First-principles data

When a Mg$_2$Rh(110) slab (I4/mmm, tetragonal) (slab thickness = 4.5 Å) is calculated with rVV10, the DOS near E$_F$ (about ±0.2 eV) is 0.722 states/eV per atom.
When a MgMnSi(100) slab (P4/nmm, tetragonal) (slab thickness = 7.6 Å) is calculated with PBEsol, the surface energy is 1.77 J/m².
When a Na$_2$CdSnS$_4$(100) slab (I$\bar{4}$, tetragonal) (slab thickness = 9.7 Å) is calculated with HSE06, the theoretical electronic band gap is 3.03 eV.
When SrPt$_3$Si$_2$ (P6$_3$/mmc, hexagonal) is calculated with MS-PBEl (remark: doubtful), the DOS near E$_F$ (about ±0.4 eV) is 0.403 states/eV per atom.
When a neutral Al-on-In antisite (site 2 of 2) in ScIn2Al3N6 (Cm) (36-atom cell) is calculated with RS-DDH, the theoretical widest DOS gap near the Fermi level E$_F$ is 3.186 eV and the theoretical energy gap between occupied and unoccupied states is 3.186 eV.
We ran WC on a ZrNbNO$_3$(100) slab (P2$_1$, monoclinic) (slab thickness = 5.0 Å) and found that its ionization potential is 6.70 eV.
When the (010) surface of Mn2Al3Si2 (Cm) (7.5 Å film) is calculated with PBEsol, the average nearest-neighbor distance ⟨d$_{NN}$⟩ is 2.420 Å, the height difference between the highest and lowest nuclei in the film is 6.813 Å and the minimum interatomic distance is 2.334 Å.
When La$_2$CoAg (P2$_1$/m, monoclinic) is calculated with r2SCAN, the minimum interatomic distance is 2.523 Å.
When a FeCoPt$_2$(010) slab (Cm, monoclinic) (slab thickness = 4.0 Å) is calculated with PBEsol, the magnetization M is 1.51 Bohr magnetons per atom.
When an ordered ZnSe$_{0.5}$Te$_{0.5}$(110) slab (I$\bar{4}$2d, tetragonal) (slab thickness = 14.5 Å) is calculated with r2SCAN, the surface energy is 0.36 J/m².
When a SrY$_3$In$_2$(110) slab (Pmc2$_1$, orthorhombic) (slab thickness = 14.0 Å) is calculated with BLYP, the DOS near E$_F$ (about ±0.2 eV) is 0.986 states/eV per atom.
When SrCuBi (R3m, rhombohedral) is calculated with PET-OMat-S (machine-learned potential), the lowest zone-centre optic mode frequency (negative when imaginary) is 45.30 cm⁻¹.
We ran HSE06 on HfRuNiZn (Pmmm, orthorhombic) and found that its enthalpy of formation is -0.52 eV per atom.
We ran PBEsol on a neutral Y vacancy (next to 4 Pt and 8 Si) in Y2PtSi3 (Fmmm) (24-atom cell) and found that its DOS near E$_F$ (about ±0.4 eV) is 0.347 states/eV per atom.
When substitutional Ti on the Pb site (Ti$_{\mathrm{Pb}}$) in α-PbO (1 out of 16) is calculated with rVV10, the substitution energy is -2.37 eV.
When a film with its surfaces parallel to the (110) planes of NbMo (thickness ≈ 9 Å, Ta substituted for the outermost Nb) is calculated with BEEF-vdW, the theoretical electronic band gap is 0.00 eV.
When a MgCdZnS$_3$(10$\bar{1}$0) slab (P6$_3$mc, hexagonal) (slab thickness = 6.9 Å) is calculated with EV93, the electron affinity χ is 3.44 eV.
When Sc substituting for Sr (site 1 of 2) in BaSr2Cu (R3m) (1 in 14) is calculated with WC, the DOS near E$_F$ (about ±0.4 eV) is 0.919 states/eV per atom.
When substitutional C on the S site (C$_{\mathrm{S}}$) in chalcopyrite CuGaS$_2$ (1 out of 16) is calculated with r2SCAN, the total magnetization of the cell is 0.049 μ_B and the maximum atom-resolved spin moment is 0.024 μ_B.
We ran LDA on the (100) surface of YB2C (Pbam) (10.0 Å film) and found that its DOS near E$_F$ (about ±0.2 eV) is 0.204 states/eV per atom.
When substitutional Pt on the vanadium site (Pt$_{\mathrm{V}}$) in L12 VIr$_3$ (1 out of 8) is calculated with r2SCAN, the substitution energy is 2.70 eV.
When a neutral N-site vacancy (V$_{\mathrm{N}}$) (site 2 of 4) in NbW$_2$AlN$_4$ (Pm, monoclinic) (periodic cell with 32 atoms) is calculated with rev-vdW-DF2, the DOS near E$_F$ (about ±0.4 eV) is 0.364 states/eV per atom.
When a neutral Ga-site vacancy (V$_{\mathrm{Ga}}$) in In$_2$GaSe$_3$ (C2/m, monoclinic) (36-atom cell, chemical potentials of the pure elements) is calculated with r2SCAN+D3(BJ)-ATM (remark: doubtful: it includes the strain energy of another functional's geometry), the E$_f$ is 3.40 eV.
When the (110) facet of Br4Cl2IrK2 (C2/m) (11.5 Å film) is calculated with WC, the work function φ is 5.85 eV.